| formula | symmetry | system | theory | remark | Al 2p core-level binding energy shift relative to substitutional Al on the Ga site in charge state 0 [eV] |
|---|---|---|---|---|---|
| IGZO (InGaZnO4) | P2/m | pair made of a fluorine interstitial and aluminum on the gallium site (F(i)–Al(Ga)), Ga and Zn ordered in rows, charge -1, atom: Al with 1 F at 1.82 Å and 5 O at 1.87 to 2.09 Å, part of the defect | HSE06 ΔSCF on r²SCAN geometries | such values missed their lab check, which had only other elements | -0.30 |